[DFT (r2SCAN)] Ge on Hf's site near the interface of monoclinic HfO2(001) on amorphous SiO2, distance from interface 2 into m-HfO2: 0.5 Å, site bonded to 7 oxygen atoms (remark: one site in one model; a metastable level in HSE06; includes a wider rearrangement of the stack; the same calculation in HSE06 missed its lab check): Fermi level above the monoclinic HfO2 VBM at which charge states +1 and 0 have equal formation energy = 0.04 eV
[HSE06 on r2SCAN geometries] amorphous mixed oxide of indium, gallium and zinc in the atomic proportions 3:1:1, O atom (bonded to 4 In at 2.15 to 2.26 Å), defect-free quenched configuration #7 (remark: such values missed their lab check; a learned potential made the glass): C_Q(¹⁷O) = -1.83 MHz
[DFT (r2SCAN)] 2H-WSe2 (P63/mmc), N on Se's site next to Ta on W's site, 2H polytype, at the measured lattice, charge 0 (remark: such values missed their lab check, which had only other elements): W 4f ΔBE (initial state, defective minus perfect crystal, 2-atom average at 2.4 Å from the defect center) = 0.02 eV, initial-state Se 3d BE shift vs. pristine bulk (one atom, 2.5 Å from defect center) = -0.39 eV, Se 3d ΔBE (initial state, defective minus perfect crystal, 2-atom average at 2.8 Å from the defect center) = -0.24 eV, Se 3d ΔBE (initial state, defective minus perfect crystal, 2-atom average at 3.3 Å from the defect center) = -0.28 eV, W 4f ΔBE (initial state, defective minus perfect crystal, 2-atom average at 3.5 Å from the defect center) = -0.09 eV, Se 3d ΔBE (initial state, defective minus perfect crystal, 2-atom average at 3.5 Å from the defect center) = -0.09 eV
[one-shot HSE06 on r2SCAN+rVV10 orbitals and geometries] unsupported 6-cation-layer Hf0.5Zr0.5O2 (001) slab cleaved from the monoclinic P21/c phase, 2×1 lateral cell, Hf and Zr alternating plane by plane, bare surfaces, 2 Y on Hf sites and 1 O vacancy per 53 Å² cell, dopants in the second cation layer in from the face with the lower vacuum level before doping (remark: not checked against measurements; the k-mesh can miss a band edge): IE at the face with the higher vacuum level in the undoped film = 8.88 eV, IE at the face with the lower vacuum level in the undoped film = 9.00 eV, electron affinity at the face with the higher vacuum level before doping = 3.85 eV, χ at the face whose vacuum level was lower before doping = 3.97 eV, theoretical E_gap (counting any surface states) = 5.04 eV
[ωB97X-D3(BJ)] TS of the ligand exchange GeH(CH2CH3)3(g) + Zn(C2H5)2(g) → Ge(CH2CH3)4(g) + ZnH(C2H5)(g), singlet reaction channel: imaginary frequency ν‡ (absolute value) = 227 cm-1, r_Ge–Zn (extra reactant–reactant bond) = 2.57 Å, Mayer bond order for the additional inter-reactant Ge-Zn bond = 0.31, Hirshfeld fragment charge (first reactant) = 0.01 e
[ωB97M-V/SMD//B3LYP-D4] aqueous oxidation of the Si-H bond of Si(CH3)3-H (a cluster model of hydrogen-rich SiC or SiCO) by HO2⁻, 3 more waters included explicitly, 1 mol dm⁻³ etchant, oxidation proceeds stepwise (remark: this method missed its lab check): Gibbs free energy of the reactant complex relative to the separated reactants at 25 °C = 18.4 kJ mol⁻¹, Gibbs free energy of the first transition state (Si-O bond formation and H transfer) relative to the separated reactants at 25 °C = 101.2 kJ mol⁻¹, Gibbs energy change from the separated reactants to the first intermediate (adduct) at 25 °C = 90.3 kJ mol⁻¹, ΔG_TS2 relative to the free reactants (Si-H breaking, T = 25 °C) = 94.6 kJ mol⁻¹, relative Gibbs energy ΔG of INT2 (bond cleaved, incoming group bound to the central atom, 25 °C, separated reactants as zero) = 36.1 kJ mol⁻¹, TS3 Gibbs energy relative to the separated reactants at 25 °C (H-O formation, O-O rupture) = 111.5 kJ mol⁻¹
[HSE06 on r2SCAN geometries] ZnO (P63mc), wurtzite structure, under a constant hydrostatic pressure of 8 GPa, in shear on (0001) along [1-100], other stresses relaxed, stress and strain counted from the hydrostatic state (remark: not checked against measurements): theoretical strength in shear τ_th (estimated at the strain of the r²SCAN stress peak) = 7.24 GPa
[DFT (r2SCAN)] amorphous mixed oxide of indium, gallium and zinc in the atomic proportions 2:1:3, O atom (bonded to 2 In, 1 Ga and 1 Zn; 2.78 Å from the defect) at an O vacancy holding one H (charge +1; as H on metal; the missing O was bonded to 1 In, 1 Ga and 1 Zn; nearest metals Zn at 1.9 Å, In at 2.2 Å, In at 3.0 Å, Zn at 3.1 Å and Zn at 3.1 Å) (remark: not checked against measurements; a learned potential made the glass; includes a lasting rearrangement of the glass; without the cell's charged background, about 0.2 eV higher per unit of positive charge; with the core hole its sign may differ): initial-state ΔBE(O 1s) vs. the O mean in the defect-free film = 0.29 eV, initial-state oxygen 1s core-electron binding energy minus that of the same atom without the defect = -0.03 eV
[RPBE on rescaled r2SCAN geometries] one additional Cl atom incorporated in an amorphous Ta4N5 matrix, in one cell, at the highest saddle of the easiest endless path, with nearby atoms Ta 2.36, N 2.38, N 2.43, N 2.52, N 2.52, Ta 2.58, Ta 2.63, Ta 2.99 Å away, without zero-point energy (remark: not checked against measurements; a most stable site has a host atom moved to another place, and a lower one may have been missed; for H in metallic glasses such barriers are mostly above the measured ones; a learned potential made the glass): diffusivity activation energy (E_a) = 4.11 eV
[RPBE//rev-vdW-DF2] surface reaction SiH3Cl* → SiH2Cl* + H* on CoSi (100), Co/Si-terminated, carrying 1.9 EtCp per nm² beforehand, A = 1.56 nm² (remark: the clean surface's value is doubtful; the clean surface's cell may differ in width): change in apparent activation energy relative to the clean surface, both measured from the gas phase = 0.14 eV
[DD-r2SCAN] α-Al2O3, substitutional C impurity at the Al site (CAl), spin-polarized, total moment 1 μB at charge state -2 and 2 μB at charge state -3 (remark: one charge is never the lowest (negative U); the spin is unsure; such values missed their lab check): vertical emission energy for recombination of a conduction band electron with the defect in charge state -2 = 1.21 eV, optical ionization energy (vertical) for electron detrapping from charge -3 = 4.87 eV, classical (Franck-Condon) emission energy for radiative hole capture at charge -3 = 5.28 eV, vertical valence-band-to-defect transition energy, initial charge -2 = 8.94 eV
[DFT (r2SCAN)] TiB2 (P6/mmm), Zn on Ti's site (remark: not checked against measurements; may not be converged with the cell's size): defect formation energy of dissolved Zn, chemical potentials fixed by bulk Zn and bulk Ti = 5.01 eV
[hybrid DFT (HSE06)] diamond cubic Si, substitutional Ge dopant next to a substitutional Se dopant (GeSi–SeSi), charge +1, spin 1/2, about C3v symmetry, nucleus: Si with 4 Si at 2.35 to 2.36 Å, 3.67 Å from the atom with the most spin, mean of 3 alike (remark: probably depends on the cell's size; the isotropic part lacks core polarization): eigenvalue of A(²⁹Si) closest to zero = -9.46 MHz, ²⁹Si hyperfine parameter A_2 (principal values ordered by magnitude) = -10.3 MHz, largest-magnitude principal value of the ²⁹Si hyperfine tensor = -11.7 MHz
[DFT (r2SCAN)] HfZrO4 (Cmmm), interstitial Pd (remark: the spin is unsure; a lower state may be missing): number of unpaired electrons in the +4 charge state = 0.0, number of unpaired electrons in the +3 charge state = 1, number of unpaired electrons in the +2 charge state = 0.0, number of unpaired electrons in the +1 charge state = 1, number of unpaired electrons in the 0 charge state = 0.0, number of unpaired electrons in the -2 charge state = 0.0
[PBEsol on r2SCAN geometries] an extra Bi atom in amorphous TiB2, relaxed from the largest voids, mean over sites (remark: the same calculation in r2SCAN missed its lab check; a learned potential made the glass; the glass settled further at some sites; single hops understate the barrier to diffusion): minimum migration energy for one hop = 4.89 eV
[harmonic transition-state theory on r2SCAN+rVV10//rev-vdW-DF2] reaction Ti(CH3)2Cp2* + H* → Ti(CH3)2(Cp)* + CpH* on Si/Ti-terminated C54-TiSi2(131) (axes a < b < c) (remark: the same calculation in rev-vdW-DF2 missed its lab check on barriers; the path may rise further; only an estimate, as no saddle converged): log10 of the forward rate constant in s⁻¹ at 200 °C, per site at unit coverages = 7.1, log10 of the forward rate constant in s⁻¹ at 300 °C, per site at unit coverages = 8.0, log10 of the forward rate constant in s⁻¹ at 400 °C, per site at unit coverages = 8.6, base-10 logarithm of the per-site reverse rate constant in s⁻¹ at 300 °C and unit coverages = -2.6
[r2SCAN on r2SCAN+rVV10 geometries] Ir(111), with a quarter layer of O in fcc hollows (2×2), surface Ir atom (bonded to 9 Ir, and to C of the adsorbate; 1.2 Å below the adsorbate-free surface's top heavy atom) beside intact adsorbed CH3, coverage 0.98 per nm²: Bader charge on Ir in the ground state = 0.08 e, Bader charge of Ir with the core hole (hole charge included) = -0.11 e
[DFT (r2SCAN)] amorphous GaZnO_x (Ga/Zn = 5/1), O atom (bonded to 2 Ga and 1 Zn; 2.68 Å from the defect) at interstitial H (charge -1; as a hydroxyl; nearest metals Ga at 2.4 Å, Ga at 2.6 Å, Zn at 2.6 Å, Ga at 2.7 Å and Zn at 2.9 Å) (remark: such values missed their lab check; a learned potential made the glass; metals trap two of the electrons; includes a lasting rearrangement of the glass; the sign means little, as η is near 1): C_Q(¹⁷O) = 4.82 MHz, quadrupolar asymmetry = 0.90
[HSE06 (partly with r2SCAN force constants) + T-matrix and Boltzmann transport] α-Ga2O3 (R-3c, no. 167), Ni in an interstitial position (Ni_i), 1 × 10^20 defects per cm^3, each with charge +2 and 2 unpaired electrons, no phonon scattering by free carriers (remark: the same calculation in r2SCAN missed its lab check on dopants that give free carriers; the defect's scattering is probably a little low; leaves out scattering by the defect's spin or reorientation): lattice thermal conductivity perpendicular to the c axis at room temperature = 11.6 W/m·K, phonon thermal conductivity parallel to the c-axis at room temperature = 12.9 W/m·K
[DFT (r2SCAN)] amorphous In2O3, O atom (bonded to 4 In at 2.11 to 2.33 Å), defect-free, quenched sample 6 (remark: such values missed their lab check; a learned potential made the glass): C_Q(¹⁷O) = 1.75 MHz, quadrupolar asymmetry = 0.06
[DFT (PBEsol)] single Co adatom at an A step (with a square microfacet) of Pd(111) (remark: the same calculation in r2SCAN+rVV10 missed its lab check on metal adatoms; the adatom is metastable, as it's lower once it enters or rearranges the surface): atomic adsorption energy at the ascending step edge, relative to the free atom (negative if bound) = -5.096 eV
[hybrid DFT (HSE06)] V_O near the a-La2O3/a-SiO2 interface, 2.4 Å deep in the a-La2O3 layer measured from interface 1, bonded to 3 La (remark: one site in one model): net spin moment, q = +1 = 1 μB, d_min(La–La) across the vacancy, q = +1 = 4.15 Å, maximum on-site spin moment from Hirshfeld partitioning, on La, charge state +1 = 0.21 μB
[DFT (r2SCAN)] cubic SrTiO3 (Pm-3m) with Cl on 1.23% of the O sites (6.2×10²⁰ cm⁻³), periodic array of neutral dopants, at the undoped r2SCAN lattice, no spin-orbit coupling (remark: not checked against measurements; forms that distort the whole host were lower): energy shift upon doping of the lowest component of the split valence band maximum = -0.052 eV, spectral weight of the lowest sublevel of the split valence band edge = 64 %, doping-induced shift of the second-lowest sublevel of the split valence band edge = -0.001 eV, VBM spectral weight (second split component from the bottom) = 33 %
[G0W0@ωB97X-D3(BJ)//ωB97X-D3(BJ)] gaseous Se(NH2)(OtBu), name: amido(tert-butoxo)selenium: ionization energy of occupied level 13, counted from the highest, degenerate levels grouped = 17.2 eV, ionization energy of occupied level 14, counted from the highest, degenerate levels grouped = 18.3 eV
[DFT (r2SCAN)] amorphous InGaO_x (In/Ga = 1/2), O atom (bonded to 2 In and 1 Ga at 1.80 to 2.22 Å), defect-free quenched configuration #3 (remark: such values missed their lab check; a learned potential made the glass; the sign means little, as η is near 1): C_Q(¹⁷O) = 3.90 MHz, quadrupolar asymmetry = 0.98
[PBEsol ΔSCF on HSE06 geometries] amorphous InGaZnO4 capped with amorphous SiO2, In atom (bonded to 5 O at 2.09 to 2.17 Å and 1 F at 2.21 Å; bonded to the added F; 4.4 Å into the amorphous InGaZnO4 from the interface) at an O vacancy with added H and F (charge +2; 2.9 Å into the amorphous InGaZnO4 from the interface) in a stack (remark: atoms' shifts narrowly missed their lab check; one small model of the interface; includes a wider rearrangement of the stack): defect-induced shift in the In 3d binding energy of the same atom = 0.48 eV, initial-state term of ΔE_B(In 3d) relative to the same atom in the defect-free model = 0.48 eV, final-state (screening) contribution to the In 3d binding energy shift relative to the same atom in the defect-free structure = 0.00 eV
[DFT (PBEsol)] α-quartz SiO2(0001) with 9.7 geminal silanols per nm², band of the bend of OH bonded to Si (the higher in wavenumber of 2 such; one mode per cell) at the reacting site after the step O-H* + SiMe3(NMe2) → O-SiMe3* + HNMe2, 1.4 nm² cell (remark: such values missed their lab check in r2SCAN+rVV10; the product may have lower forms): band position (harmonic approximation) = 1098 cm-1
[rev-vdW-DF2] adsorbate-free monoclinic HfO2(-111), band of the rock of CH3 bonded to Si (mixed with the antisymmetric Si-C stretch of CH3 bonded to Si; the 3rd highest in wavenumber of 3 such; 3 modes per cell) at the reacting site after the step SiMe3Cl → SiMe3* + Cl*, simulation cell of 1.3 nm² (remark: not checked against measurements; the product may have lower forms): infrared band strength per cell for out-of-plane polarisation = 0.9 km/mol
[r2SCAN+rVV10] NH2 on hydroxylated SrO-terminated tetragonal SrTiO3(001) with 3.3 μ2-OH (Sr–OH–Sr) and 3.3 lattice OH per nm², associative (non-dissociative) adsorption at 0.83 nm⁻² (remark: the real surface's reconstruction is left out; the surface is metastable, as it has a lower form): q_ads (Bader, net) = -0.12 e, vacuum level shift upon adsorption = 0.06 eV, absolute Hirshfeld spin moment of the adsorbate = 0.83 μB
[DFT (r2SCAN)] amorphous mixed oxide of indium, gallium and zinc in the atomic proportions 2:3:1, O atom (bonded to 1 In, 1 Ga and 2 Zn; 2.93 Å from the defect) at an O vacancy with one H 2.5 Å away (charge -1; as H on metal; the missing O was bonded to 2 Ga and 1 Zn; the metals nearest to the vacant site are Ga at 1.4 Å, Zn at 1.6 Å, Ga at 2.9 Å, Ga at 3.4 Å and Zn at 3.4 Å) (remark: such values missed their lab check; a learned potential made the glass; metals trap two of the electrons, and in HSE06 such forms are almost never as stable as charge +1): C_Q(¹⁷O) = 1.89 MHz, quadrupolar asymmetry = 0.64
[ωB97X-D3(BJ)] gaseous SiF3(iPr-amd)⁻, doublet, anion of: (N,N'-diisopropylacetamidinato)trifluorosilane (remark: the ion is at best metastable): Si Hirshfeld charge = 0.47 e, lowest F Hirshfeld atomic charge = -0.27 e, maximum F partial atomic charge (Hirshfeld) = -0.25 e, Hirshfeld charge summed over the N,N'-diisopropylacetamidinato ligand = -0.70 e, Hirshfeld spin density on Si = 0.04, per-atom F Hirshfeld spin population = 0.00
[HISS] V_O near the a-HfO2/a-InGaZn4O7 interface, distance from interface 1 into the amorphous InGaZn4O7: 2.7 Å (remark: one site in one model; one charge is only metastable; the glass itself may hold the carrier; includes a wider rearrangement of the stack; an unsure charge correction; a lower structure may be missing; the same calculation in HSE06 missed its lab check): (+2/0) charge transition level above the VBM of amorphous InGaZn4O7 = 3.87 eV